cubic La2AgSn (Fm-3m); DFT (PBEsol); ΔHf -0.54 eV/atom
CrFeCoSi (F-43m); PET-OMat-S (machine-learned potential); ΔHf -0.29 eV/atom
Heusler MgNi2In; TM; ΔHf -0.20 eV/atom
orthorhombic Rh2InSn3 (Fmm2); TPSS (remark: doubtful: it includes the strain energy of another functional's geometry); ΔHf -0.46 eV/atom
trigonal ordered HfS1.5Te0.5 (P3m1); rVV10; ΔHf -1.45 eV/atom
tetragonal RuRh3Ga4 (P4/mmm); PET-OMAD-S (machine-learned potential); ΔHf -0.64 eV/atom
hexagonal Ru2Ge (P-62m); optB88-vdW (remark: doubtful: it includes the strain energy of another functional's geometry); ΔHf 0.09 eV/atom
trigonal BaLuO6I (P312); MACE-MPA-0 (machine-learned potential); ΔHf -2.18 eV/atom